Computed values

gaseous AlMe3(NMe3), name: trimethyl(trimethylamine)aluminium | B2GP-PLYP-D3(BJ)//ωB97X-D3(BJ) (remark: not checked against measurements) | vertical IP 8.80 eV | adiabatic IP 7.75 eV
gaseous SiHF3, name: trifluorosilane | r2SCAN-D4//ωB97X-D3(BJ) (remark: this method's mean absolute error is over its lab check's limit) | vertical IP 13.76 eV
gaseous GeMe3(OSiH3), name: trimethyl(siloxy)germane | B2GP-PLYP-D3(BJ)//ωB97X-D3(BJ) (remark: not checked against measurements) | vertical IP 10.07 eV | adiabatic IP 9.17 eV
gaseous ZrH2Cl, name: chlorodihydridozirconium | CCSD(T)//ωB97X-D3(BJ) (remark: not checked against measurements; a structure keeps a stray imaginary mode) | vertical IP 7.91 eV | adiabatic IP 7.49 eV | vertical electron affinity 0.84 eV
gaseous Pd(acac), name: (acetylacetonato)palladium | PBE0-D3(BJ)//ωB97X-D3(BJ) (remark: not checked against measurements) | vertical IP 7.84 eV | adiabatic IP 7.47 eV | vertical electron affinity 0.38 eV | AEA 0.69 eV | VDE (anion) 1.27 eV
gaseous SF5, name: sulfur pentafluoride | PBE0-D3(BJ)//ωB97X-D3(BJ) (remark: not checked against measurements) | vertical IP 11.65 eV | vertical electron affinity 2.26 eV | VDE (anion) 5.09 eV
gaseous Ga(SH)3, name: tris(sulfanyl)gallium | CCSD(T)//ωB97X-D3(BJ) (remark: not checked against measurements) | vertical IP 9.96 eV | adiabatic IP 9.53 eV | AEA 1.03 eV | VDE (anion) 2.16 eV
gaseous NbF5, name: niobium pentafluoride | ωB97M-V//ωB97X-D3(BJ) (remark: not checked against measurements) | vertical IP 15.08 eV | adiabatic IP 13.22 eV | vertical electron affinity 1.21 eV | AEA 1.96 eV | VDE (anion) 2.66 eV